Calculated properties

According to r2SCAN meta-GGA, W at the fcc Cu Σ17(410)[001] symmetric tilt grain boundary (solute coverage of one atom per 0.79 nm²) (remark: only its sign was checked against measurements) has a Rice-Wang change in the work of separation per solute atom (negative if embrittling) (solute left where the cleavage finds it) of 1.52 eV and a change in the work of separation per area (solute left where the cleavage finds it) of 0.31 J/m². According to LAK on r2SCAN geometries, a Zn atom (bonded to 4 O; 3.50 Å from the defect) at interstitial H (charge -1; as a hydroxyl; nearest metals Zn at 2.5 Å, Ga at 2.5 Å, Zn at 2.6 Å, Ga at 2.7 Å and Zn at 2.8 Å) in amorphous ternary oxide containing gallium and zinc in a mole ratio of 1 to 2 (remark: such values missed their lab check; a learned potential made the glass; it may ionize in a larger cell; metals trap two of the electrons, and in HSE06 such forms are almost never as stable as charge +1) has a quadrupole coupling C_Q of ⁶⁷Zn of 18.3 MHz. At the RPBE level, C11b-MoSi₂ (112)[1-10] STGB with interstitial B (solute coverage of one atom per 0.82 nm²) (remark: not checked against measurements) shows a segregation energy from an interstitial site in bulk MoSi2 (negative if bound) (most stable site) of -1.37 eV. At the binary-encounter-Bethe (BEB) theory on G0W0 levels//ωB97X-D3(BJ) level, gaseous TiCpF (name: (cyclopentadienyl)fluorotitanium) (remark: not checked against measurements) shows a total electron-impact ionization cross section at 8 eV of 0.157 Å², a total electron-impact ionization cross section at 10 eV of 0.619 Å², a total electron-impact ionization cross section at 12 eV of 1.49 Å², a total electron-impact ionization cross section at 15 eV of 3.11 Å², a total electron-impact ionization cross section at 20 eV of 6.50 Å² and a total electron-impact ionization cross section at 30 eV of 11.5 Å². At the r2SCAN+rVV10 level, a shorted capacitor of wurtzite GaN (0001) between MoO2-ended SrMoO3(001) electrodes (8 cation planes thick, cubic perovskite SrMoO3 strained to fit the film, abrupt single-domain model) (remark: not checked against measurements; a band edge is near the Fermi level in r2SCAN+rVV10, so carriers may spill into the film) shows an out-of-plane electric field in the film (negative if it opposes the polarization) of -6.6 MV/cm. According to HSE06 ΔSCF on r2SCAN geometries, an In atom (with a share of the trapped electrons; neighbours O at 2.09, 2.13, 2.15, 2.59 and 2.64 Å; nearest metal Ga at 2.57 Å; 3.07 Å from the defect) at an O vacancy holding one H (charge -1; as H on metal; the missing O was bonded to 1 In and 3 Ga; nearest metals Ga at 1.4 Å, Ga at 2.0 Å, Ga at 2.3 Å, In at 3.1 Å and Ga at 3.3 Å) in amorphous In-Ga oxide (In:Ga = 1:2) (remark: not checked against measurements; a learned potential made the glass; metals trap two of the electrons, and in HSE06 such forms are almost never as stable as charge +1; without the cell's charged background, about 0.2 eV higher per unit of positive charge) has a core-level In 3d binding-energy shift (relative to its element's mean in the defect-free film) of -0.44 eV. At the r2SCAN on HSE06 geometries level, W on Hf's site next to Zr on Hf's site in monoclinic HfO2 [P21/c] (charge 0, spin 1, about C1 symmetry, nucleus: W with 7 O at 2.02 to 2.20 Å, part of the defect and with the most spin) (remark: transition-metal guests' couplings missed their lab check; the orbital term is left out, and may be large; the isotropic part lacks core polarization; in a test radical the isotropic part was over 25% off the all-electron value) shows an axial ¹⁸³W hyperfine coupling b (A∥ = a + 2b) of 8.53 MHz. According to ωB97M-V/SMD//B3LYP-D4, the aqueous cleavage of the Si-N bond of SiF3-NHSiH3 (a cluster model of silicon nitride) by F⁻ (6 further explicit waters, etchant at 1 mol/L, associative path) (remark: this method missed its lab check; in ωB97M-V/SMD it lies below a neighboring minimum, so is no barrier from that side) has a Gibbs energy of the fourth transition state relative to the separated reactants (2 H transfers, 25 °C) of -14.8 kJ/mol. At the LAK on r2SCAN geometries level, wurtzite CdSe (P63mc) with Al on 6.25% of the Cd sites (1.1×10²¹ cm⁻³) (periodic array of neutral dopants, at the undoped r2SCAN+rVV10 lattice, no spin-orbit coupling) (remark: not checked against measurements) shows a shift of the valence band edge on doping (aligned at the host's cores) of -0.061 eV, a spectral weight kept by the valence band edge of 83 %, a share of the valence band edge on Al of 0.1 %, a shift of the conduction band edge on doping (aligned at the host's cores) of -0.149 eV, a spectral weight kept by the conduction band edge of 96 % and a share of the conduction band edge on Al of 4.4 %. According to DLPNO-CCSD(T)/CBS//B3LYP-D4 plus ωB97M-V/SMD solvation, the conversion of NH₂OH and SiH(SiH₃)₂(OSiH₃) to Si(ONH₂)(SiH₃)₂(OSiH₃) and H₂ in an aqueous medium (undissociated species, c = 1 mol/L, pure H2O as implicit solvent only) (remark: checked against only a few measurements) has a Gibbs energy of reaction at 25 °C of -65.7 kJ/mol. According to TASK, Ge on Si's site near the interface of amorphous SiO2 on amorphous InGaZnO4 (5.7 Å into the amorphous SiO2 from interface 2, at a site bonded to 4 O) (remark: one site in one model; shallow levels aren't counted) has a stable charge across the gap of amorphous InGaZnO4 of 0.00 e. According to HSE06 on r2SCAN geometries, bulk InSb (F-43m) in which 6.25% of the indium sites are occupied by zinc (impurity density 9.0×10²⁰ cm⁻³) (periodic impurity array (q = 0), undoped r2SCAN+rVV10 latt. params., w/o SOC) (remark: this method missed its lab check) has a rise of the absorption edge of 0.591 eV, an optical effective mass of the holes of 0.393 m_e and a unscreened plasma energy of 1.78 eV. At the HSE06 (partly with r2SCAN force constants) + T-matrix and Boltzmann transport level, a substitutional Cr impurity at the Al site (Cr_Al) in zinc-blende AlAs [F-43m, No. 216] (defect charge -1, spin moment 4 μB, concentration 1·10²⁰ cm⁻³, neglecting scattering by free electrons and holes) (remark: the same calculation in r2SCAN missed its lab check on dopants that give free carriers; the defect's scattering is probably a little low; leaves out scattering by the defect's spin or reorientation; from a small supercell, whose images affect the defect strongly; the force constants are rough) shows a reduction of the lattice thermal conductivity at 300 K of 77 % and an added thermal resistivity at 300 K of 34 m K/kW. At the r2SCAN+rVV10//rev-vdW-DF2 level, the reaction TiBr4(g) + 2 SiHCl3(g) + 4 H2(g) → TiSi2(s) + 4 HBr(g) + 6 HCl(g) (remark: this method missed its lab check, putting depositions too far uphill) shows an electronic reaction energy of 8.21 eV, a reaction free energy with each gas at 1 bar (200 °C) of 6.12 eV, a reaction free energy with each gas at 1 bar (300 °C) of 5.71 eV and a reaction free energy with each gas at 1 bar (400 °C) of 5.29 eV. At the r2SCAN meta-GGA level, Zr on Al's site next to Zr on Al's site in wurtzite AlN [P63mc] (in its lowest form at each charge) (remark: the spin is unsure; its two charges lie on unlike sites or axes; not checked against measurements) shows a transition level above valence band (+1/0) of 3.45 eV, a pressure coefficient of the transition level's height above the valence band (+1/0) of -2 meV/GPa and a pressure coefficient of the transition level's depth below the conduction band (+1/0) of 44 meV/GPa. At the r2SCAN molecular dynamics level, one impact of a neutral 25 eV Ar atom on bare anatase TiO2(101) (normal incidence (θ = 0°), target point 0.1 Å from the highest Ti atom, passing 1.58 Å from O at top level and 0.10 Å from Ti 0.9 Å beneath the top, slab held at 0 K) (remark: not checked against measurements; one trajectory, not a mean) shows a kinetic energy of the reflected Ar of 2.80 eV, a share of its energy that the reflected Ar keeps of 11.2 %, an exit angle of the reflected Ar (from the normal) of 33 degrees and a scattering angle of the reflected Ar (from its incident direction) of 147 degrees.